{"formula": "ZrSi2", "sg": "Cmcm", "case": "0.2 at.% excess Si", "xc": "RPBE + dilute-defect thermodynamics", "remark": "the same calculation in r2SCAN missed its lab check on diffusion in compounds; a lower path may exist", "apparent activation energy for a-axis diffusion by the Zr vacancy mechanism at 300 °C, vacancy formation plus migration [eV]": 4.79, "Ea = E_f + Em for diffusion along [100] mediated by Si antisite-vacancy pairs at 300 °C, effective value [eV]": 2.84, "Ea = E_f + Em for diffusion along [100] mediated by Zr antisite-vacancy pairs at 300 °C, effective value [eV]": 8.09, "effective Ea of diffusion by the divacancy mechanism at 300 °C, a direction, sum of formation and migration energies [eV]": 3.84, "effective activation energy for Zr interstitial-mediated diffusion along the a axis at 300 °C (formation + migration) [eV]": 7.48}
{"formula": "AlZr", "sg": "Cmcm", "case": "0.2 at.% Zr-rich", "xc": "PBEsol + dilute-defect thermodynamics", "remark": "the same calculation in r2SCAN missed its lab check on diffusion in compounds", "effective Arrhenius activation energy at 300 °C for vacancy-mechanism diffusion along [010] via V_Zr, vacancy formation included [eV]": 5.39, "Q_eff for Al interstitial-mediated diffusion, ∥ b, 300 °C (E_f + Em) [eV]": 4.62, "Q_eff for Zr interstitial-mediated diffusion, ∥ b, 300 °C (E_f + Em) [eV]": 3.84}